Within B2GP-PLYP-D3(BJ)//ωB97X-D3(BJ), the gas-phase dissociative electron attachment e⁻ + YCl3(NHMe2) → YCl2(NHMe2) + Cl⁻ (remark: not checked against measurements) is found to have a thermodynamic energy threshold E_thr at 0 K of 2.26 eV.

Within RPBE//rev-vdW-DF2, O elimination from cyclo[C(CH2CH3)(O)CHCHCHCH]* to give (EtCp)* + O* on Ir(111) is found to have an activation energy from the adsorbed reactant of 1.05 eV.

the reaction Ru(PhEt)* → Ru(cyclo[C(CHCH3)CHCHCHCHCH])* + H* on Ru(10-11) (PhEt: ethylbenzene) was studied in harmonic transition-state theory on rev-vdW-DF2 (remark: this method missed its lab check on barriers), where its log10(kf/s⁻¹) at 200 °C equals 8.3, its log10(kf/s⁻¹) at 300 °C equals 9.1, its log10(kf/s⁻¹) at 400 °C equals 9.7 and its base-10 logarithm of the per-site reverse rate constant in s⁻¹ at 300 °C and unit coverages equals 0.9.

Off-center Cl on Zr's site in Zr3Al (Pm-3m) was studied in r²SCAN, where its ΔV_rel, 216-site supercell equals 1.5 Å^3, its minimum interatomic distance between the defect atom and Zr equals 2.63 Å and its Cl defect-atom offset from the site center, Δr equals 0.68 Å.

The etch step (*O)3SiF + HCOOH(g) → (*O)2SiF(OCHO) + *OH (HCOOH breaking the Si-O back bond) on amorphous SiO2 slab terminated with OH at an areal density of 4.1 nm⁻² (cleavage of the 1.63 Å bond of the Si initially coordinated by F at 1.59 Å and O at 1.60, 1.61 and 1.63 Å, cell area 1.45 nm²) was studied in r2SCAN+rVV10 (remark: one patch of a glass that a learned potential made; one site of one small amorphous model; the reference surface relaxed to a lower form; the surface is metastable, as it has a lower form; so low a frequency is only rough), where its lower bound on the wavenumber of the unstable (imaginary) mode at the TS equals 74 1/cm.

Within HSE06-D3(BJ)//r2SCAN+rVV10, the etch step (*Si)SiCl3 + *Si-Cl → *Si-*Si + SiCl4(g), where the two that stay were already bonded before the step (SiCl4 leaving, with a neighbour's Cl; once the site has reacted with 2 HCl) on Si(111), with one Cl on each top Si atom (1.15 nm² cell) (remark: r2SCAN+rVV10 missed its lab check on desorption; includes the strain of a crowded layer) is found to have a net reaction energy after product desorption of 0.20 eV.

Within ωB97M-V//ωB97X-D3(BJ), loss of Cl⁻ from gaseous Si(SiCl3)Cl⁻ to give Si(SiCl3) (remark: not checked against measurements) is found to have a ΔE_diss(0 K) of 2.93 eV.

Ti on Si's site next to a vacancy of C in 4H-SiC (P63mc) (4H polytype, charge -1, spin 1/2, on the hexagonal site of C and the quasi-cubic site of Si, about Cs symmetry, nucleus: C with 4 Si at 1.86 to 1.89 Å, 3.61 Å from the atom with the most spin, mean of 2 alike) was studied in r2SCAN on HSE06 geometries (remark: in a test radical the isotropic part was over 25% off the all-electron value), where its ¹³C isotropic hyperfine parameter a_iso equals 7.21 MHz and its b(¹³C) (where A∥ = a + 2b) equals 1.82 MHz.

Within r2SCAN+rVV10, one H2 molecule in sp²-bonded amorphous BN (static geometry at the minimum-energy site of one simulation cell, centre 2.99 Å from the closest atom of the guest-free glass, closest contact H···N = 2.99 Å) (remark: the glass is a bond-switching model; for the intact gas, which may also react with the glass) is found to have a QTAIM charge of the molecule of -0.01 e, an intramolecular bond length of 0.748 Å, a largest single-atom displacement of the glass network of 0.01 Å and a strain energy of the glass network of 0.00 eV.

Within HSE06, the near-interfacial B_Si defect with H incorporated in SiO2-on-Si(001) (3.7 angstroms inside the silicon from interface 1) (remark: one site in one model; shallow levels aren't counted) is found to have a charge state stable for all Fermi levels in the Si band gap of 0.00 e.

the aqueous equilibrium [TaO(OH)4(H2O)]⁻ + C3H4O4 ⇌ [TaO(C3H2O4)(OH)2(H2O)]⁻ + 2 H2O (ligand, in any protonation state: malonate) was studied in ωB97M-V/SMD//B3LYP-D4 with no outer waters (remark: not checked against measurements, and ωB97M-V/SMD's mean absolute error on binding constants is 8.1 log units), where its log K value for the reaction at 25 °C equals 12.4 and its standard reaction free energy ΔG° at 25 °C equals -70.6 kJ/mol.

Pt on the Co site in cubic CoSi (P213, No. 198) was studied in r2SCAN + defect scattering theory (remark: not checked against measurements; only the initial slope, as a whole at.% may add far less; may not be converged with the cell's size), where its residual resistivity per atomic percent in the dilute limit equals 47.5 μΩ cm per at.%.

Within RPBE on rescaled r2SCAN geometries, a freestanding NW (wire axis ∥ [100], D = 0.45 nm) of tetragonal TiAl (P4/mmm, No. 123) (indices of the four-atom cell, 4 atoms per repeat, as Al2Ti2) (remark: this method missed its lab check on elements' work functions) is found to have a WF of 3.58 eV.

Within HSE06 on r2SCAN geometries, an O atom (neighbours Ga at 1.89 Å (which has 4 O), In at 2.12 Å (6 O), Zn at 2.17 Å (4 O), In at 2.19 Å (5 O); 2.78 Å from the defect) at an O vacancy (charge 0; the missing O was bonded to 1 In, 1 Ga and 2 Zn; nearest metals In at 1.7 Å, Zn at 1.9 Å, Zn at 2.1 Å, Ga at 2.6 Å and In at 3.3 Å) in am-InGaZnO4 (remark: such values missed their lab check; a learned potential made the glass) is found to have a ¹⁷O quadrupolar coupling constant C_Q of -2.87 MHz and an electric field gradient asymmetry parameter of 0.22.

the O_Rh substitutional defect in the outermost plane of the stepped Rh(211) facet (optimized geometry has O off its nominal site) was studied in rev-vdW-DF2, where its z(O) − z(top atoms of clean surface) equals 0.88 Å, its deviation of the oxygen atom from the regular lattice position equals 2.13 Å, its closest oxygen–rhodium contact distance equals 1.87 Å, its Bader charge of the oxygen atom equals -0.70 e and its Δr_max (host atoms) equals 0.13 Å.

The reaction [C2H5O]* + Ru(tmm)(CO)3 → [C2H5O]Ru(tmm)(CO)2* + CO (Ru(tmm)(CO)3 = tricarbonyl(trimethylenemethane)ruthenium) at a full inhibitor layer of ethanol (bound by EtOH + OH* → C2H5O* + H2O; 4.1 per nm²), less one molecule per cell, on a-TiO2 slab with 4.1 surface OH per nm² (surface cell area 1.46 nm²) was studied in r2SCAN+rVV10 (remark: an unconfirmed saddle; one patch of a glass that a learned potential made), where its r‡(Ru–O) for the reacting atoms equals 2.66 Å and its r‡(Ru–C) for the reacting atoms equals 2.77 Å.